First-principles data

Q: What does LAK give for ScAlN2 [P4/mmm]?
A: The minimum optical phonon frequency ω_min at the Γ point (imaginary modes negative) is 127.1 1/cm.

Task: estimate the DFT (PBEsol) result for GaNbO4 [Cmmm].
Answer: effective mass of electrons 0.59 m₀

Q: What does DFT (PBE) give for cubic SrHfO3 [Pm-3m]?
A: The effective mass of electrons is 0.49 m₀.

Q: What does PET-MAD-S 1.6 (machine-learned potential) give for In3GaN4 [P3m1]?
A: The volume per atom is 14.5 Å³ per atom.

Q: What does DFT (PBE) give for Ge3C [C2/m]?
A: The mass per unit volume is 5.477 g/cm^3, the average distance from each atom to its closest neighbor is 1.947 angstrom, the a-axis length is 7.447 angstrom, the b-axis lattice constant is 7.445 angstrom, the lattice parameter c is 6.192 angstrom and the angle β between the conventional lattice vectors a and c is 125.7 °.

Task: estimate the DFT (PBE) result for Ta4C [Pm-3m].
Answer: volume per atom 16.2 Å³ per atom

Q: What does DFT (PBEsol) give for alpha-Ti [P63/mmc]?
A: The a-axis length is 2.901 angstrom, the lattice parameter c is 4.588 angstrom, the mass per unit volume is 4.755 g/cm^3, the average distance from each atom to its closest neighbor is 2.840 angstrom and the minimum Ti–neighbor distance d_min is 2.840 angstrom.
Measurements on it find a = 2.95 Å (α, hexagonal) and a density of 4.5 g/cm³ (wire).

Task: estimate the SevenNet-l3i5 (machine-learned potential) result for Cu2AgSn2 [P3m1].
Answer: minimum optical phonon frequency ω_min at the Γ point (imaginary modes negative) 53.64 1/cm

Q: What does r2SCAN meta-GGA give for HfZrTiN3 [P3m1] ((0001) in-plane biaxial strain of +2.4%)?
A: The electronic density of states near the Fermi level (within about 0.2 eV) is 0.355 states/eV per atom, the energy relative to the unstrained structure is 17.84 meV/atom and the mean in-plane normal stress in the tension-positive convention is 10.71 GPa.

Task: estimate the PET-OMat-S (machine-learned potential) result for V5C2N3 [R-3m].
Answer: Hill shear modulus 160.6 GPa, VRH Young's modulus 405.2 GPa, elastic constant C11 489.6 GPa, elastic constant C12 170.0 GPa, elastic constant C13 190.3 GPa and elastic constant C33 468.8 GPa

Q: What does HSE06@PBE give for In2Ga3AlN6 [Cm] ((100) in-plane biaxial strain of +1.2%)?
A: The computed E_g (direct) is 1.993 eV.

Q: What does optB88-vdW give for MgZnSi2O6 [Cm] (remark: doubtful)?
A: The directionally averaged hole effective mass (harmonic mean) is 2.101 m₀.

Q: What does MACE-MPA-0 (machine-learned potential) give for SrCuOSe [Cmcm]?
A: The formation enthalpy is -1.33 eV atom⁻¹.

Q: What does DFT (PBEsol) give for CsCl-type TiFe ((001) in-plane biaxial strain of +3.6%)?
A: The average band velocity magnitude at E_F is 3.897 10⁵ m/s, the energy relative to the unstrained structure is 45.03 meV/atom and the mean in-plane normal stress in the tension-positive convention is 15.10 GPa.

Task: estimate the DFT (PBE) result for TaNb3As2P2 [Cm] (ε_[010] = -1.6%, uniaxial).
Answer: minimum optical phonon frequency ω_min at the Γ point (imaginary modes negative) 125.8 1/cm

Task: estimate the SevenNet-0 (machine-learned potential) result for MgZn5S3Se3 [P3m1].
Answer: Hill shear modulus 24.31 GPa, VRH Young's modulus 64.16 GPa, elastic constant C11 93.27 GPa, elastic constant C12 46.38 GPa, elastic constant C13 37.60 GPa and elastic constant C33 104.4 GPa